Relaxed structures from a DFT study of these cases:
- a Ga vacancy with added 2 H near the interface of SiO2 on the polar faces of GaN
- a Ga vacancy near the interface of SiO2 on the polar faces of GaN

They can include metastable forms and reference structures, such as a clean host or a free molecule. Learned potentials proposed many of the starting structures, and made any amorphous part.

A periodic cell (Ga78H8N75O73Si33, charge +1, net moment 2 μB), relaxed in HSE06:
267
Lattice="11.4786 0 0 -0.4415 11.4701 0 0.483 -0.349 25.1699" pbc="T T T"
N 2.299 8.859 0.439
N 8.455 7.215 0.51
N 4.589 11.124 0.606
N 9.377 4.194 0.703
N 6.243 4.891 0.747
N 3.219 5.743 0.714
N 0.113 6.489 0.715
N 5.408 8.021 0.69
N 1.883 0.47 0.849
N 10.704 9.573 0.824
N 10.308 1.201 0.908
N 7.192 1.939 0.899
N 1.003 3.478 0.85
N 7.717 10.361 0.852
N 4.105 2.733 0.963
Ga 1.874 7.071 1.25
Ga 10.25 7.745 1.244
Ga 4.068 9.359 1.205
Ga 3.712 0.895 1.336
Ga 8.009 5.443 1.254
Ga 7.195 8.556 1.315
Ga 1.022 10.099 1.304
Ga 6.755 0.126 1.371
Ga 8.972 2.444 1.431
Ga 2.757 4.005 1.425
Ga 11.117 4.75 1.356
Ga 4.992 6.212 1.362
Ga 0.558 1.713 1.492
Ga 5.873 3.196 1.518
Ga 9.453 10.901 1.485
N 1.886 7.052 3.238
N 10.244 7.785 3.24
N 4.082 9.328 3.216
N 6.748 0.134 3.335
N 3.668 0.904 3.323
N 11.138 4.733 3.319
N 8.052 5.505 3.251
N 4.976 6.264 3.311
N 7.183 8.546 3.277
N 1.01 10.081 3.272
N 0.576 1.687 3.417
N 8.944 2.448 3.388
N 5.86 3.2 3.435
N 2.757 3.985 3.362
N 9.413 10.856 3.413
Ga 1.904 0.385 3.949
Ga 3.2 5.777 3.925
Ga 0.11 6.531 3.89
Ga 8.502 7.267 3.919
Ga 5.405 8.059 3.893
Ga 2.331 8.821 3.899
Ga 10.734 9.549 3.933
Ga 7.63 10.33 3.947
Ga 4.538 11.098 3.927
Ga 10.281 1.181 4.011
Ga 7.184 1.911 3.997
Ga 4.074 2.69 3.988
Ga 0.99 3.482 3.984
Ga 9.367 4.25 3.953
Ga 6.31 5.003 3.961
N 1.89 0.383 5.912
N 7.167 1.923 5.941
N 4.069 2.701 5.947
N 0.986 3.467 5.921
N 9.359 4.254 5.911
N 6.297 5.007 5.916
N 3.21 5.764 5.878
N 0.115 6.527 5.873
N 8.497 7.281 5.891
N 5.417 8.054 5.894
N 2.328 8.826 5.866
N 10.737 9.56 5.894
N 7.63 10.336 5.91
N 4.543 11.109 5.896
N 10.279 1.171 5.965
Ga 6.75 0.136 6.547
Ga 3.645 0.9 6.535
Ga 0.589 1.676 6.549
Ga 8.933 2.459 6.524
Ga 5.85 3.221 6.54
Ga 2.737 3.995 6.539
Ga 11.137 4.735 6.516
Ga 4.966 6.266 6.512
Ga 1.893 7.039 6.485
Ga 10.262 7.795 6.523
Ga 7.187 8.56 6.512
Ga 4.093 9.326 6.475
Ga 9.41 10.828 6.527
Ga 8.042 5.516 6.578
Ga 1.005 10.084 6.553
N 1.916 7.035 8.425
N 3.943 9.487 8.425
N 6.768 0.143 8.518
N 3.636 0.906 8.497
N 0.605 1.665 8.512
N 8.917 2.458 8.457
N 5.837 3.232 8.499
N 2.701 3.999 8.489
N 11.13 4.714 8.466
N 4.936 6.179 8.486
N 10.247 7.799 8.488
N 7.27 8.604 8.491
N 1.002 10.091 8.542
N 9.438 10.819 8.485
N 8.014 5.518 8.555
H 5.104 7.117 8.835
H 6.336 8.407 8.834
Ga 10.271 1.181 9.001
Ga 0.139 6.514 8.99
Ga 7.165 1.957 9.121
Ga 4.043 2.734 9.055
Ga 9.364 4.223 9.117
Ga 2.28 8.771 9.149
Ga 4.562 11.186 9.14
Ga 1.901 0.396 9.217
Ga 0.96 3.453 9.175
Ga 3.162 5.744 9.184
Ga 8.514 7.272 9.207
Ga 10.734 9.543 9.201
Ga 7.695 10.387 9.174
Ga 6.269 4.97 9.251
N 10.233 1.184 10.879
N 3.985 2.755 10.941
N 0.224 6.518 10.857
N 7.125 1.949 11.072
N 9.349 4.211 11.056
N 3.228 5.761 11.106
N 2.383 8.789 11.079
N 7.746 10.363 11.119
N 4.541 11.146 11.106
N 0.889 3.427 11.201
N 8.503 7.275 11.178
N 10.791 9.482 11.246
N 1.93 0.403 11.277
N 6.21 4.95 11.26
Ga 4.094 9.371 11.535
Ga 8.925 2.418 11.649
Ga 11.096 4.843 11.6
Ga 6.809 0.159 11.712
Ga 3.742 1.051 11.74
Ga 0.432 1.572 11.696
Ga 5.719 3.102 11.724
Ga 10.355 7.588 11.674
N 5.474 8.064 11.71
Ga 9.55 10.917 11.679
Ga 2.702 3.982 11.786
Ga 8.018 5.447 11.776
Ga 1.889 6.991 11.785
Ga 1.091 10.035 11.915
Ga 4.887 6.176 12.049
Ga 7.356 8.641 11.972
O 10.616 6.057 13.045
O 10.957 0.34 13.173
O 4.879 2.046 13.202
H 2.731 3.94 13.316
H 1.673 6.939 13.298
O 8.95 2.006 13.409
O 6.203 11.26 13.436
O 8.187 5.314 13.559
O 1.53 9.763 13.639
O 7.513 8.969 13.746
O 4.79 6.3 13.86
Si 9.833 0.958 14.249
Si 9.605 5.588 14.251
Si 7.099 10.382 14.44
Si 4.954 2.426 14.815
O 8.498 11.178 14.765
O 6.063 3.624 14.883
O 3.169 8.06 14.911
O 10.159 4.261 14.956
Si 2.397 9.48 14.956
O 3.564 10.616 14.98
Si 3.913 6.652 15.178
O 3.504 2.924 15.317
O 9.616 6.828 15.284
O 10.601 1.702 15.449
O 2.785 5.486 15.362
O 5.416 1.193 15.732
O 0.982 3.504 15.71
O 6.117 10.258 15.729
Si 10.895 3.219 15.945
Si 2.49 4.013 15.96
O 7.367 5.832 16.032
Si 4.742 11.078 15.998
Si 6.775 4.307 16.176
O 1.515 9.551 16.287
Si 8.514 6.931 16.453
O 4.768 6.777 16.58
O 7.902 3.292 16.716
O 8.183 8.505 16.681
O 10.493 9.846 16.86
O 5.619 4.435 17.305
O 10.342 3.348 17.474
O 2.65 4.081 17.539
Si 0.487 9.574 17.509
Si 9.022 9.631 17.509
O 4.24 10.81 17.504
O 8.115 10.955 17.697
Si 5.27 5.915 17.886
O 9.112 6.441 17.87
Si 8.817 3.191 18.059
O 0.535 8.152 18.3
O 0.903 10.781 18.522
O 6.606 6.408 18.702
O 8.576 1.804 18.826
Si 2.748 4.844 18.942
O 4.07 5.788 18.949
Si 4.886 -0.186 19.04
Si 8.017 0.302 19.004
O 9.383 9.182 19.024
O 8.358 4.344 19.108
Si 8.14 5.951 19.074
O 6.429 0.258 19.159
O 1.46 5.786 19.197
O 4.003 1.15 19.3
Si 0.997 7.284 19.593
O 2.887 3.64 19.983
O 4.032 10.033 20.009
Si 1.196 -0.158 20.053
O 2.278 8.024 20.237
O 1.649 1.378 20.281
Si 3.122 2.083 20.3
O 8.158 11.07 20.348
Si 9.438 10.094 20.368
O 8.61 6.611 20.459
O 10.7 11.089 20.484
O 11.239 7.127 20.649
Si 2.873 9.357 20.933
O 1.68 10.438 21.039
Si 9.778 7.357 21.296
O 9.487 8.941 21.483
O 3.946 2.184 21.682
O 5.361 0.05 22.337
O 3.243 8.924 22.462
Si 4.83 1.478 22.81
O 9.66 6.755 22.822
O 5.729 8.961 23.414
O 4.932 4.498 23.495
O 11.062 4.593 23.546
O 1.131 7.644 23.518
O 9.78 2.235 23.624
O 6.03 2.252 23.584
O 8.366 4.423 23.645
O 2.334 5.043 23.564
O 1.121 1.184 23.741
O 6.974 6.567 23.657
O 7.789 -0.245 23.826
O 4.272 6.923 23.812
O 8.314 8.636 23.838
Si 2.296 8.698 23.775
Ga 5.605 10.701 23.773
O 9.909 10.652 23.843
Ga 0.769 5.896 23.918
Si 8.528 7.051 23.936
O 1.651 10.196 23.878
O 3.704 1.022 23.957
Si 9.793 3.773 24.046
Ga 6.605 4.013 23.957
Ga 10.854 0.895 24.096
Si 3.781 5.391 24.084
Si 5.737 7.561 24.087
Si 2.313 0.275 24.258
Si 8.444 10.168 24.252
H 7.648 1.559 25.044
H 1.494 3.073 24.998
H 11.129 9.346 24.979
H 4.675 2.406 25.119

A periodic cell (Ga78H8N75O73Si33, net moment 1 μB), relaxed in HSE06:
267
Lattice="11.4786 0 0 -0.4415 11.4701 0 0.483 -0.349 25.1699" pbc="T T T"
N 2.296 8.861 0.436
N 8.451 7.217 0.508
N 4.586 11.126 0.607
N 9.372 4.197 0.7
N 6.239 4.892 0.744
N 3.215 5.744 0.714
N 0.108 6.492 0.714
N 5.404 8.022 0.69
N 1.879 0.473 0.845
N 0.999 3.481 0.848
N 10.7 9.575 0.822
N 7.713 10.363 0.848
N 10.303 1.202 0.906
N 7.188 1.94 0.897
N 4.101 2.735 0.961
Ga 4.064 9.36 1.212
Ga 3.708 0.897 1.343
Ga 8.004 5.445 1.26
Ga 1.87 7.072 1.255
Ga 10.246 7.748 1.25
Ga 7.191 8.558 1.321
Ga 1.018 10.102 1.308
Ga 6.752 0.128 1.377
Ga 8.968 2.446 1.434
Ga 2.753 4.006 1.43
Ga 11.113 4.752 1.36
Ga 4.988 6.212 1.367
Ga 0.554 1.715 1.495
Ga 5.869 3.198 1.521
Ga 9.448 10.902 1.489
N 1.882 7.053 3.236
N 10.238 7.786 3.239
N 4.078 9.329 3.214
N 6.744 0.135 3.335
N 3.663 0.906 3.321
N 11.133 4.734 3.317
N 8.047 5.507 3.251
N 4.973 6.266 3.309
N 7.178 8.547 3.276
N 1.005 10.083 3.269
N 0.571 1.688 3.415
N 8.94 2.45 3.386
N 5.855 3.202 3.434
N 2.753 3.987 3.362
N 9.407 10.858 3.411
Ga 3.198 5.779 3.935
Ga 0.105 6.532 3.897
Ga 8.496 7.27 3.929
Ga 5.401 8.059 3.903
Ga 2.326 8.823 3.906
Ga 10.729 9.551 3.939
Ga 4.534 11.1 3.934
Ga 1.899 0.387 3.956
Ga 10.277 1.182 4.018
Ga 7.18 1.913 4.004
Ga 4.07 2.692 3.996
Ga 0.986 3.484 3.991
Ga 9.362 4.252 3.96
Ga 6.305 5.006 3.971
Ga 7.625 10.33 3.958
N 1.884 0.386 5.91
N 7.163 1.925 5.94
N 4.065 2.704 5.946
N 0.982 3.468 5.921
N 9.354 4.255 5.911
N 6.291 5.011 5.918
N 3.208 5.767 5.88
N 0.11 6.528 5.871
N 8.49 7.284 5.892
N 5.41 8.057 5.891
N 2.322 8.828 5.862
N 10.731 9.562 5.892
N 7.623 10.334 5.912
N 4.538 11.112 5.892
N 10.274 1.171 5.963
Ga 3.64 0.902 6.545
Ga 8.928 2.46 6.534
Ga 11.133 4.737 6.525
Ga 4.962 6.273 6.536
Ga 1.889 7.041 6.494
Ga 10.256 7.796 6.534
Ga 7.176 8.559 6.536
Ga 4.087 9.329 6.484
Ga 9.404 10.828 6.537
Ga 6.745 0.137 6.556
Ga 0.584 1.677 6.559
Ga 5.846 3.224 6.553
Ga 2.733 3.998 6.55
Ga 8.037 5.518 6.591
Ga 0.999 10.085 6.562
N 1.912 7.035 8.422
N 3.927 9.498 8.418
N 6.764 0.144 8.513
N 3.631 0.912 8.496
N 0.599 1.666 8.514
N 8.914 2.458 8.46
N 5.835 3.232 8.5
N 2.696 4 8.49
N 11.127 4.714 8.467
N 4.935 6.178 8.493
N 10.247 7.799 8.487
N 7.271 8.6 8.496
N 0.995 10.094 8.537
N 9.434 10.82 8.485
N 8.013 5.517 8.555
H 5.107 7.091 8.906
H 6.367 8.398 8.916
Ga 10.265 1.178 9.012
Ga 0.138 6.516 8.999
Ga 7.16 1.956 9.131
Ga 4.039 2.736 9.065
Ga 9.36 4.224 9.128
Ga 4.557 11.186 9.149
Ga 1.898 0.394 9.224
Ga 0.958 3.453 9.186
Ga 3.163 5.747 9.199
Ga 8.511 7.273 9.226
Ga 2.275 8.773 9.159
Ga 10.731 9.545 9.211
Ga 7.688 10.382 9.185
Ga 6.265 4.973 9.27
N 10.229 1.176 10.886
N 3.983 2.751 10.947
N 0.219 6.519 10.862
N 7.121 1.949 11.075
N 9.35 4.207 11.06
N 3.226 5.755 11.111
N 2.385 8.793 11.071
N 7.742 10.363 11.116
N 4.536 11.135 11.097
N 0.888 3.424 11.201
N 8.511 7.27 11.185
N 10.796 9.485 11.244
N 1.928 0.401 11.274
N 6.213 4.947 11.26
N 5.497 8.036 11.439
Ga 4.18 9.281 11.447
Ga 11.098 4.841 11.601
Ga 6.796 0.146 11.7
Ga 3.75 1.033 11.728
Ga 0.429 1.565 11.698
Ga 8.919 2.414 11.655
Ga 5.715 3.115 11.729
Ga 10.347 7.595 11.673
Ga 9.535 10.9 11.685
Ga 2.711 3.993 11.796
Ga 8.013 5.451 11.776
Ga 1.899 7 11.78
Ga 7.243 8.611 11.927
Ga 1.114 10.023 11.911
Ga 4.922 6.292 12.001
O 10.632 6.038 13.056
O 10.956 0.338 13.177
O 4.878 2.05 13.204
H 2.69 3.907 13.324
H 1.661 6.946 13.29
O 6.674 -0.148 13.444
O 8.972 2.027 13.422
O 8.198 5.295 13.562
O 7.532 9 13.697
O 1.495 9.757 13.655
O 4.765 6.242 13.837
Si 9.612 5.578 14.25
Si 9.837 0.959 14.252
Si 7.11 10.389 14.411
Si 4.958 2.419 14.811
O 8.504 11.185 14.784
O 6.076 3.608 14.89
O 3.177 8.05 14.904
Si 2.398 9.464 14.942
O 10.157 4.265 14.99
O 3.554 10.611 14.981
Si 3.917 6.633 15.144
O 3.514 2.926 15.327
O 9.617 6.826 15.28
O 2.768 5.489 15.377
O 10.604 1.695 15.463
O 5.409 1.185 15.736
O 0.985 3.49 15.72
O 6.122 10.249 15.704
Si 10.898 3.21 15.956
Si 2.492 4.011 15.957
O 7.371 5.824 16.038
Si 4.748 11.065 15.978
Si 6.782 4.297 16.176
O 1.527 9.525 16.291
Si 8.517 6.926 16.446
O 4.773 6.759 16.56
O 7.91 3.287 16.725
O 8.184 8.499 16.683
O 10.498 9.841 16.862
O 5.63 4.424 17.312
O 10.351 3.335 17.492
O 2.65 4.068 17.541
Si 0.495 9.562 17.501
Si 9.022 9.628 17.501
O 4.262 10.792 17.496
O 8.118 10.953 17.701
Si 5.273 5.911 17.868
O 9.115 6.439 17.868
Si 8.823 3.188 18.066
O 0.531 8.146 18.307
O 0.912 10.771 18.516
O 6.605 6.406 18.698
O 8.575 1.802 18.84
Si 2.756 4.84 18.934
O 4.073 5.788 18.938
Si 4.891 -0.196 19.027
Si 8.019 0.299 19.007
O 9.381 9.177 19.02
O 8.363 4.344 19.114
Si 8.139 5.95 19.067
O 6.432 0.252 19.17
O 1.466 5.779 19.202
O 4.006 1.141 19.285
Si 0.998 7.276 19.593
Si 1.201 -0.162 20.043
O 2.899 3.637 19.98
O 4.031 10.03 20.006
O 2.277 8.019 20.241
O 1.656 1.374 20.269
Si 3.131 2.077 20.285
Si 9.443 10.09 20.361
O 8.163 11.065 20.351
O 8.608 6.613 20.455
O 10.704 11.087 20.473
O 11.24 7.114 20.651
Si 2.873 9.354 20.931
O 1.68 10.437 21.036
Si 9.778 7.353 21.292
O 9.499 8.939 21.478
O 3.955 2.175 21.667
O 5.354 0.042 22.346
O 3.242 8.923 22.461
Si 4.829 1.476 22.807
O 9.655 6.755 22.821
O 5.728 8.961 23.416
O 4.926 4.494 23.497
O 11.057 4.597 23.544
O 1.127 7.648 23.517
O 9.781 2.238 23.619
O 6.031 2.25 23.576
O 8.361 4.419 23.639
O 2.33 5.048 23.562
O 1.116 1.185 23.737
O 6.972 6.569 23.657
O 7.785 -0.244 23.822
O 4.272 6.921 23.809
O 8.315 8.641 23.831
Si 2.294 8.701 23.776
Ga 5.602 10.699 23.784
O 9.905 10.656 23.838
Ga 0.764 5.899 23.922
Si 8.526 7.056 23.936
O 1.653 10.202 23.872
O 3.696 1.035 23.952
Si 9.789 3.775 24.046
Ga 6.601 4.011 23.96
Ga 10.85 0.898 24.099
Si 3.778 5.391 24.087
Si 5.735 7.561 24.09
Si 2.31 0.28 24.257
Si 8.441 10.171 24.25
H 7.643 1.559 25.043
H 1.491 3.076 24.997
H 11.125 9.347 24.978
H 4.668 2.406 25.118

A periodic cell (Ga78H8N75O73Si33, net moment 1 μB), relaxed in HSE06:
267
Lattice="11.4786 0 0 -0.4415 11.4701 0 0.483 -0.349 25.1699" pbc="T T T"
N 2.306 8.885 0.437
N 8.463 7.244 0.509
N 4.601 11.15 0.6
N 9.386 4.221 0.698
N 6.252 4.919 0.738
N 3.229 5.771 0.714
N 0.121 6.515 0.719
N 5.418 8.051 0.686
N 1.016 3.508 0.846
N 10.719 9.602 0.824
N 7.728 10.389 0.845
N 1.898 0.496 0.853
N 10.32 1.227 0.903
N 7.204 1.964 0.89
N 4.117 2.759 0.958
Ga 10.261 7.775 1.247
Ga 4.079 9.387 1.211
Ga 3.73 0.92 1.345
Ga 8.018 5.47 1.254
Ga 1.884 7.1 1.257
Ga 7.204 8.585 1.321
Ga 1.037 10.125 1.319
Ga 6.764 0.152 1.375
Ga 8.983 2.47 1.428
Ga 2.77 4.033 1.427
Ga 11.127 4.776 1.36
Ga 5.004 6.242 1.362
Ga 0.571 1.743 1.49
Ga 5.886 3.224 1.512
Ga 9.464 10.928 1.483
N 8.068 5.538 3.245
N 1.904 7.091 3.238
N 10.258 7.82 3.236
N 4.099 9.359 3.209
N 6.759 0.165 3.334
N 3.692 0.931 3.324
N 11.153 4.766 3.318
N 4.994 6.299 3.304
N 7.198 8.578 3.274
N 1.032 10.109 3.28
N 0.593 1.722 3.41
N 8.96 2.482 3.379
N 5.88 3.233 3.424
N 2.775 4.018 3.359
N 9.43 10.89 3.406
Ga 1.923 0.422 3.947
Ga 3.219 5.815 3.925
Ga 0.128 6.568 3.89
Ga 8.517 7.302 3.921
Ga 5.418 8.095 3.912
Ga 2.364 8.855 3.928
Ga 10.75 9.583 3.937
Ga 7.646 10.364 3.946
Ga 10.298 1.216 4.007
Ga 7.2 1.944 3.997
Ga 4.097 2.721 3.984
Ga 1.008 3.517 3.987
Ga 9.381 4.283 3.954
Ga 6.326 5.038 3.96
Ga 4.554 11.116 3.955
N 1.911 0.43 5.898
N 7.192 1.964 5.933
N 4.1 2.74 5.932
N 1.007 3.509 5.921
N 9.379 4.29 5.908
N 6.319 5.044 5.908
N 3.232 5.809 5.868
N 0.133 6.571 5.863
N 8.52 7.318 5.888
N 5.438 8.093 5.886
N 2.373 8.862 5.885
N 10.755 9.601 5.892
N 7.652 10.376 5.897
N 4.564 11.124 5.914
N 10.3 1.215 5.952
Ga 6.771 0.176 6.547
Ga 3.674 0.937 6.527
Ga 0.608 1.713 6.545
Ga 8.954 2.496 6.531
Ga 5.878 3.261 6.544
Ga 2.772 4.039 6.522
Ga 11.155 4.786 6.511
Ga 4.991 6.311 6.514
Ga 1.911 7.079 6.495
Ga 10.283 7.835 6.527
Ga 7.201 8.6 6.507
Ga 1.04 10.123 6.536
Ga 9.425 10.877 6.518
Ga 8.061 5.553 6.579
Ga 4.133 9.348 6.629
N 1.914 7.077 8.43
N 6.79 0.198 8.501
N 3.669 0.973 8.471
N 0.626 1.713 8.511
N 8.943 2.498 8.463
N 5.874 3.285 8.498
N 2.747 4.057 8.458
N 11.146 4.778 8.454
N 4.966 6.23 8.478
N 10.259 7.851 8.498
N 7.281 8.653 8.475
N 1.026 10.143 8.498
N 9.443 10.889 8.469
N 8.04 5.556 8.553
N 4.118 9.381 8.566
H 5.072 7.196 8.786
H 6.315 8.525 8.777
Ga 10.289 1.229 9.022
Ga 4.076 2.778 9.04
Ga 0.156 6.566 9.022
Ga 7.185 1.994 9.131
Ga 1.005 3.53 9.104
Ga 9.391 4.261 9.126
Ga 2.36 8.845 9.088
Ga 10.765 9.636 9.132
Ga 4.563 11.165 9.067
Ga 1.954 0.426 9.16
Ga 3.193 5.807 9.167
Ga 8.499 7.322 9.18
Ga 7.699 10.433 9.159
Ga 6.287 5.028 9.256
N 10.299 1.233 10.928
N 4.03 2.805 10.924
N 0.186 6.566 10.925
N 9.384 4.227 11.05
N 2.371 8.832 11.039
N 4.567 11.195 11.046
N 7.166 1.982 11.086
N 0.967 3.516 11.089
N 3.248 5.821 11.088
N 10.825 9.599 11.135
N 7.758 10.403 11.098
N 8.523 7.325 11.179
N 1.98 0.446 11.255
N 6.25 5 11.272
Ga 4.145 9.372 11.265
Ga 10.351 7.787 11.441
Ga 0.558 1.697 11.46
Ga 11.132 4.838 11.644
N 5.502 8.087 11.649
Ga 6.807 0.182 11.698
Ga 3.8 1.084 11.708
Ga 8.96 2.446 11.706
Ga 5.757 3.143 11.717
Ga 9.543 10.95 11.703
Ga 2.751 4.043 11.752
Ga 8.076 5.476 11.781
Ga 1.906 7.056 11.791
Ga 1.119 10.076 11.89
Ga 4.904 6.225 12.048
Ga 7.351 8.693 11.963
O 4.881 2.054 13.181
O 10.727 0.006 13.307
H 2.724 3.963 13.279
O 10.967 5.531 13.308
H 1.74 6.961 13.301
O 8.968 1.955 13.444
O 6.142 11.253 13.414
O 8.332 5.279 13.536
O 1.42 9.677 13.622
O 7.495 9.006 13.74
O 4.749 6.282 13.862
Si 9.747 0.837 14.317
Si 9.733 5.389 14.319
Si 6.991 10.378 14.46
Si 4.921 2.4 14.799
O 6.071 3.556 14.904
Si 2.307 9.433 14.931
O 3.137 8.043 14.959
O 3.418 10.623 14.964
O 8.277 11.235 14.971
Si 3.873 6.621 15.182
O 3.461 2.913 15.27
O 9.936 4.102 15.251
O 9.689 6.708 15.283
O 2.734 5.46 15.371
O 10.622 1.563 15.47
O 5.331 1.148 15.718
O 5.949 10.165 15.692
O 0.915 3.461 15.76
Si 2.437 3.977 15.945
Si 10.851 3.059 16.049
O 7.4 5.72 16.034
Si 4.614 11.039 15.975
Si 6.787 4.21 16.21
O 1.425 9.495 16.268
Si 8.562 6.817 16.427
O 4.749 6.71 16.582
O 8.185 8.388 16.653
O 7.851 3.16 16.808
O 10.423 9.827 16.888
O 5.607 4.368 17.311
O 2.658 4.014 17.522
Si 0.427 9.55 17.505
Si 8.951 9.544 17.505
O 4.128 10.782 17.491
O 10.329 3.099 17.602
O 8.001 10.835 17.733
Si 5.259 5.848 17.882
O 9.12 6.345 17.873
Si 8.782 3.057 18.137
O 0.488 8.142 18.325
O 0.867 10.765 18.504
O 6.602 6.327 18.702
O 8.487 1.69 18.924
Si 2.723 4.793 18.916
Si 4.787 -0.223 19.023
Si 7.922 0.188 19.042
O 4.059 5.716 18.953
O 9.315 9.085 19.021
O 8.357 4.261 19.15
O 1.436 5.75 19.127
Si 8.138 5.868 19.073
O 6.334 0.173 19.177
O 3.933 1.131 19.284
Si 0.969 7.23 19.576
Si 1.123 -0.209 20.043
O 2.792 3.598 19.979
O 3.921 10.013 20.003
O 2.256 7.938 20.248
O 1.609 1.308 20.33
Si 3.065 2.049 20.303
Si 9.381 10.016 20.35
O 8.059 10.933 20.378
O 10.607 11.065 20.416
O 8.6 6.546 20.46
O 11.229 7.035 20.647
Si 2.793 9.302 20.929
O 1.547 10.325 21.028
Si 9.771 7.294 21.288
O 9.511 8.882 21.474
O 3.928 2.176 21.663
O 5.357 0.061 22.333
O 3.214 8.914 22.455
Si 4.829 1.494 22.794
O 9.653 6.736 22.83
O 5.731 8.985 23.406
O 4.932 4.518 23.494
O 11.075 4.607 23.546
O 1.107 7.677 23.539
O 6.034 2.274 23.552
O 9.793 2.254 23.62
O 8.369 4.427 23.638
O 2.339 5.081 23.561
O 1.134 1.21 23.745
O 6.98 6.592 23.66
O 7.797 -0.224 23.816
O 4.283 6.946 23.812
Si 2.286 8.719 23.785
O 8.33 8.662 23.826
Ga 5.612 10.724 23.771
O 9.918 10.677 23.833
Ga 0.768 5.92 23.926
Si 8.533 7.077 23.94
O 1.666 10.228 23.875
O 3.713 1.05 23.955
Si 9.8 3.792 24.044
Ga 6.607 4.03 23.95
Ga 10.866 0.917 24.097
Si 3.787 5.418 24.087
Si 5.745 7.588 24.087
Si 8.454 10.192 24.246
Si 2.326 0.302 24.266
H 7.662 1.579 25.036
H 1.505 3.106 24.995
H 11.15 9.372 24.979
H 4.677 2.426 25.114
